Calculated properties

Compound & Space group & Case & Method & Remark & Isotropic hyperfine coupling A_iso of the ⁷³Ge nucleus [MHz] & Uniaxial part (A∥ − A_iso)/2 of the Ge-73 hyperfine tensor [MHz] \\
\hline
rutile germanium dioxide & P42/mnm & pair made of a Ge vacancy and a F-on-O substitution, charge -2, spin 1/2, about Cs symmetry, nucleus: Ge with 6 O at 1.77 to 1.95 Å, 3.36 Å from the atom with the most spin, mean of 2 alike & DD-PBE0 on HSE06 geometries & the isotropic part lacks core polarization & 0.95 & -0.08 \\
zinc-blende Si0.5Ge0.5 & - & Si self-interstitial, an ordered alloy, charge +1, spin 1/2, about C1 symmetry, nucleus: Ge with 3 Si at 2.37 to 2.44 Å and 1 Ge at 2.49 Å, 3.5 Å from the atom with the most spin & hybrid DFT (HSE06) & this charge is never the stable one; sensitive to the k-mesh; the isotropic part lacks core polarization & -20.9 & -6.37 \\